B3LYP-D4/C-PCM with 12 explicit outer waters gives aqueous [ZrCl(OH)(H2O)6]²⁺ (dodecahedral, singlet) an average zirconium–chlorine bond length of 2.556 Å, a Zr–O(H) bond length (avg.) of 2.034 Å, a mean Zr–O(H2O) bond length of 2.293 Å, a total number of HBs donated to the outer solvating waters of 10 and a number of hydrogen bonds donated to the solute by outer-shell water molecules of 2. B3LYP-D4/C-PCM with 12 explicit outer waters predicts that aqueous [ZrCl2(H2O)6]²⁺ (dodecahedral, singlet) has an average zirconium–chlorine bond length of 2.534 Å, a mean Zr–O(H2O) bond length of 2.269 Å, a total number of HBs donated to the outer solvating waters of 9 and a number of hydrogen bonds donated to the solute by outer-shell water molecules of 1.